{"formula": "C5H3AgO3", "sg": "P21/c", "xc": "r²SCAN+rVV10", "electrons per atom (filled shells, O 2p)": 4.5, "band centre from the valence band top (filled shells, O 2p) [eV]": -4.86}
{"formula": "Rh2TaTi", "sg": "P4/mmm, no. 123", "xc": "r2SCAN meta-GGA", "bulk modulus [GPa]": 234}
{"formula": "Ac2YHoO6", "sg": "P2_1/c, no. 14", "xc": "r²SCAN shifted to the HSE06 gap", "refractive index at 589 nm (perpendicular to the ab plane)": 2.00, "refractive index at 589 nm (along b)": 2.02, "refractive index at 589 nm (along a)": 2.03}
{"formula": "GdTlSe4", "sg": "P4/nbm, no. 125", "xc": "r²SCAN+rVV10", "mean electron effective mass [m_e]": 0.36}
{"formula": "Al2PdRh", "sg": "P4/mmm, no. 123", "xc": "r2SCAN meta-GGA", "states at the Fermi level [per eV per atom]": 0.27}
{"formula": "V5Ba5O14", "sg": "P1, no. 1", "xc": "r²SCAN+U", "mean Bader basin volume (Ba) [Å³]": 22.3, "mean Bader basin volume (V) [Å³]": 7.8, "mean Bader basin volume (O) [Å³]": 13.5}
{"formula": "V3SeI3Br4", "sg": "P1", "xc": "r²SCAN+U+rVV10", "energy above hull [meV/atom]": 70, "density [g/cm³]": 4.90, "formation energy with spin-orbit coupling [eV/atom]": -0.795}
{"formula": "Mg5Ni6Si", "sg": "Immm", "xc": "r2SCAN meta-GGA", "electrons per atom (filled shells, Ni 3d)": 9.1, "band centre from the Fermi level (filled shells, Ni 3d) [eV]": -1.84, "electrons per atom (filled shells, Si 3p)": 3.5, "band centre from the Fermi level (filled shells, Si 3p) [eV]": -4.40}
{"formula": "ZnPd2Ti3", "sg": "P4mm, no. 99", "xc": "r2SCAN meta-GGA", "reflectance (450 nm) [%]": 54, "reflectance (550 nm) [%]": 57, "reflectance (633 nm) [%]": 56, "reflectance (650 nm) [%]": 55}
{"formula": "MnCeCsO3", "sg": "Cmcm, no. 63", "xc": "r²SCAN+U", "mean Bader charge (Cs) [e]": 0.82, "mean Bader charge (Ce) [e]": 2.04, "mean Bader charge (Mn) [e]": 1.34, "mean Bader charge (O) [e]": -1.40}
{"formula": "rhombohedral NaAsF6", "xc": "r2SCAN meta-GGA", "r2SCAN gap without the coupling [eV]": 6.68}
{"formula": "NpNa2N3", "sg": "C2/m, no. 12", "case": "Np-237 Moessbauer spectrometry", "xc": "r2SCAN meta-GGA", "isomer shift against NpAl2 (Np) [mm/s]": -61, "quadrupole coupling (Np) [mm/s]": 98.29, "field gradient Vzz (Np) [×10²¹ V/m²]": 50.2, "field gradient's asymmetry (Np)": 0.61}
{"formula": "YbN2H4", "sg": "I4_1/amd, no. 141", "xc": "r2SCAN meta-GGA", "net spin moment (with spin-orbit coupling) [μB per formula unit]": 0.03}
{"formula": "AlPt6Pd2", "sg": "P4_2/mnm, no. 136", "xc": "r2SCAN meta-GGA", "plasma frequency [eV]": 4.85, "rms Fermi velocity [×10⁵ m/s]": 3.67, "resistivity times mean free path [×10⁻¹⁶ Ω m²]": 9.08, "lowest plasma frequency [eV]": 4.81, "highest plasma frequency [eV]": 4.93, "resistivity times mean free path along best axis [×10⁻¹⁶ Ω m²]": 8.93}
{"formula": "HfK4O4", "sg": "P-1, no. 2", "xc": "r²SCAN shifted to the HSE06 gap", "refractive index at 589 nm (at 16° from b)": 1.66, "refractive index at 589 nm (at 27° from c)": 1.66, "refractive index at 589 nm (at 23° from a)": 1.67}
{"formula": "SnAlSr2S5", "sg": "Cmc2_1, no. 36", "xc": "r2SCAN meta-GGA", "nearest neighbours (Al–S) [Å]": 2.21, "nearest neighbours (Sn–S) [Å]": 2.52, "nearest neighbours (Sr–S) [Å]": 2.99}